Calculated properties

At the r2SCAN on r2SCAN+rVV10 geometries level, a free film of anatase (I41/amd) TiO2 (with water at a chemical potential of -1.0 eV from a free molecule's energy at 0 K, from bulk and surface energies alone) (remark: the same calculation in r2SCAN+rVV10 missed its lab check; probably wrong, as the bulk phases come out in the wrong order; rough under about 2 nm) shows a thickness above which it is more stable than the rutile (P42/mnm) phase (at that phase's density) of 0.56 nm.